Calculations on a sheet of LaOI (P4/nmm) (2 layers) with r2SCAN+D3(BJ) yield a cleavage energy of 0.27 J/m2.
With MACE-MPA-0 (machine-learned potential), we obtain for the (100) surface plane of Cs1 Mn1 P1 (P4/nmm, #129) (9.5 Å film) a surface energy of 0.34 J/m2.